1. MgRh2Zn8 (C2/m, No. 12): r²SCAN smallest zinc–zinc separation d_min 2.48 Å, shortest Rh–Zn distance 2.52 Å, shortest Mg–Zn distance 2.76 Å
2. Ca2Au4GaAl3 (P-4m2, No. 115): r²SCAN maximum ρλ over the transport axes 41.5 ×10⁻¹⁶ Ω m²
3. TiFe3C (Pm-3m, No. 221): r²SCAN Im ε_inter at ħω = 3 eV 18, Im ε_inter at ħω = 5 eV 11
4. TiNbCrMn (F-43m, No. 216): r²SCAN number of 3d electrons per manganese atom in filled states 5.9, Mn 3d-band center vs. E_F (occupied states) -1.69 eV
5. BaTiN2 (P4/nmm, No. 129): r2SCAN shifted to the HSE06 gap calculated absorption onset relative to the band gap 0.25 eV, E_onset (direct absorption, α = 10/μm) 2.86 eV, absorption coefficient at 589 nm from direct transitions 7.9 per μm, ideal solar cell efficiency for a 0.5 μm thick absorber with direct absorption only 19.6 %
6. Tl2MnBr4Cl2 (I4/mmm, No. 139): r2SCAN+U+rVV10 m_e* (DOS) 0.82 m_0, 300 K effective density of conduction-band states N_C 1.9e+19 cm⁻³, energy offset of the next same-spin conduction band 0.31 eV, hole effective mass 1.0 m_0, m*_DOS,h 2.8 m_0, effective density of states for holes at T = 300 K 1.2e+20 cm⁻³
7. C7H10AgN3O3 (P-1, No. 2): r2SCAN+rVV10 ΔE_f -0.2 eV/atom
8. AuAs3Te4 (I4/mmm, No. 139): r2SCAN+rVV10 spectral width of the indefinite-permittivity range 0.00 eV, interband ε_2 averaged over 800–2500 nm 58
9. Bi2Cu2Al2S3Cl8 (P63/m): r2SCAN+rVV10 shortest Al–Cl distance 2.10 Å, shortest Cu–S distance 2.25 Å, shortest Bi–S distance 2.68 Å
10. Cu2IBr3 (Pm): r2SCAN+rVV10 conduction-band effective mass along b 3.5 m_0, effective mass of electrons along the crystallographic a axis 3.8 m_0
11. Hf2Pd4In3 (P-3m1, No. 164): r²SCAN number of 5p electrons per indium atom in filled states 2.3, In 5p-band center vs. E_F (occupied states) -3.49 eV
12. Ba3GaAlSn2 (Imm2, No. 44): r²SCAN density of states at the Fermi level with spin-orbit coupling 0.33 per eV per atom
13. InUI6 (C2/m, No. 12): r2SCAN+rVV10 magnetization M 0.4 μB per atom
14. Pd5GeP (P4/mmm, No. 123): r²SCAN maximum ρλ over the transport axes 15.2 ×10⁻¹⁶ Ω m²
15. Ca2ZnGa3 (Cm, No. 8): r²SCAN number of 3d electrons per zinc atom in filled states 10, Zn 3d-band center vs. E_F (occupied states) -7.42 eV, number of 4s electrons per gallium atom in filled states 1.3, Ga 4s-band center vs. E_F (occupied states) -6.46 eV, number of 4p electrons per gallium atom in filled states 2.8, Ga 4p-band center vs. E_F (occupied states) -2.51 eV
16. LaAu2AlGe (P4/nmm, No. 129): r²SCAN bulk modulus 104 GPa